DFT results

| Compound | Symmetry | System | Method | Remark | Resistivity times mean free path, ρλ (along c) [10⁻¹⁶ Ω m²] |
|---|---|---|---|---|---|
| SrZn₂Ag₃ | P6/mmm, hexagonal | on the lattice of SrMg2Ag3 | DFT (PBEsol) | - | 9.042 |
| V₂Ag₃Zn | P4/mmm, tetragonal | - | r2SCAN meta-GGA | not the ground state; doubtful | 18.44 |